{"compound": "neutral Ar atom interacting with a neutral Sc atom in vacuum", "system": "most stable electronic state found", "method": "scalar-relativistic r2SCAN", "splitting between the two lowest-energy electron configurations found (R = 0.25 Å) [eV]": 0.02, "splitting between the two lowest-energy electron configurations found (R = 0.4 Å) [eV]": 0.63, "splitting between the two lowest-energy electron configurations found (R = 0.45 Å) [eV]": 0.07, "splitting between the two lowest-energy electron configurations found (R = 0.7 Å) [eV]": 0.16, "splitting between the two lowest-energy electron configurations found (R = 0.8 Å) [eV]": 0.92, "splitting between the two lowest-energy electron configurations found (R = 0.9 Å) [eV]": 0.80}
{"compound": "pristine p(2×2)-reconstructed Si(100) with buckled dimers", "system": "C atom (in C2F3O2; bonded to 2 O and C, and to Si of the surface) of reacted CF3COOH (split into C2F3O2 (on Si) and H (on Si)), surface concentration Γ = 0.85 nm⁻²", "method": "r2SCAN+rVV10", "remark": "other products may be lower", "d_min(C–O) [angstrom]": 1.41, "maximum C–O bond length [angstrom]": 1.43, "bond distance R(C–C) [angstrom]": 1.52, "r(C_ads–Si_surf) [angstrom]": 2.02, "height h above the top non-H atom of the adsorbate-free slab [angstrom]": 1.2}
{"compound": "interstitial C near the interface of SiO2 on 4H-SiC(1-100)", "system": "3.9 Å into the 4H-SiC from interface 1, bonded to 1 C + 2 Si at charge +2, bonded to 1 C + 3 Si at charge -2, Fermi level at the VBM of 4H-SiC, against graphite", "method": "DFT (r2SCAN)", "remark": "one site in one model; not checked against measurements", "ΔHf (q = +2) [eV]": 4.24, "ΔHf (q = +1) [eV]": 4.71, "ΔHf (q = 0) [eV]": 5.86, "ΔHf (q = -1) [eV]": 7.85, "ΔHf (q = -2) [eV]": 10.33}
{"compound": "polar orthorhombic (Pca21) Hf0.5Zr0.5O2 with Al on 6.25% of the cation sites and compensating vacancies on 1.56% of the O sites", "system": "unstressed, one Hf15Zr15Al2O63 SQS, uniform polarization inversion, polar → tetragonal → reversed polar", "method": "DFT (r2SCAN)", "remark": "not checked against measurements; the tetragonal structure is distorted", "polarization reversal barrier [meV per formula unit]": 45.8, "relative energy of the reversed state (initial state = 0, dopants not redistributed) [meV per formula unit]": 35.7, "Ps = ΔP/2 along the c axis [μC cm⁻²]": 40.6}
{"compound": "pristine NiSi(010) in the Pnma setting with b as the smallest lattice parameter", "system": "surface Ni atom (bonded to 4 Si, and to C and Al of the adsorbate; 0.3 Å above the adsorbate-free surface's top heavy atom) beside intact adsorbed AlMe3, surface concentration Γ = 0.89 nm⁻²", "method": "r2SCAN ΔSCF on r2SCAN+rVV10 geometries", "remark": "its lab check passed, but had no case like this; the thin slab distorts; the surface is metastable, as it has a lower form; at best metastable, as a reacted form is lower", "ΔBE(Ni 2p3/2) vs. the substrate peak [eV]": -0.54, "Ni 2p3/2 initial-state shift vs. the substrate line [eV]": -0.51, "final-state term of ΔEB(Ni 2p3/2) relative to the substrate peak [eV]": -0.03}
{"compound": "*SiCl2 → *SiCl + *Cl on t-WSi2(112) (tetragonal phase, Si-terminated)", "method": "harmonic transition-state theory on RPBE//rev-vdW-DF2", "200 °C forward rate constant, log10(k/s⁻¹)": 9.1, "300 °C forward rate constant, log10(k/s⁻¹)": 9.7, "400 °C forward rate constant, log10(k/s⁻¹)": 10.1, "log10 of the site-normalized backward rate constant in s⁻¹ at unit coverages, 300 °C": 6.3, "log₁₀ of the surface reaction probability per collision from the gas phase at 300 °C": 0.0}
{"compound": "amorphous In-Ga-Zn oxide (In:Ga:Zn = 2:1:2)", "system": "O atom (neighbours Ga at 1.87 Å (which has 4 O), Ga at 1.88 Å (4 O), Zn at 2.16 Å (5 O); 1.51 Å from the defect) at an O vacancy (charge +2; the missing O was bonded to 2 In, 1 Ga and 1 Zn; nearest metals Zn at 1.9 Å, Ga at 2.0 Å, In at 2.4 Å, In at 2.6 Å and Ga at 3.3 Å)", "method": "LAK on r2SCAN geometries", "remark": "such values missed their lab check; a learned potential made the glass", "¹⁷O quadrupolar coupling constant C_Q [MHz]": 5.19, "asymmetry parameter η of the electric field gradient tensor": 0.64}
{"compound": "β-Si3N4(0001) with 6.0 NH2 and 6.0 NH per nm²", "system": "etch step (*N)2(*NH)Ti(NH2) + HF(g) + H2O(g) → (*N)2(*NH)TiF + H2O(g) + NH3(g) (HF replacing NH2, with H2O as the proton's relay; Ti in place of the reacting Si atom), 1.50 nm² cell", "method": "RPBE//r2SCAN+rVV10", "remark": "r2SCAN+rVV10 missed its lab check on barriers", "barrier height ΔE‡ above the adsorbed pre-reaction complex [eV]": -0.03, "barrier height relative to the separated reactants [eV]": -0.76, "backward barrier from a reaction intermediate [eV]": 0.55, "overall barrier height (greatest energy of any state above any preceding one, desorption steps included) [eV]": 0.20}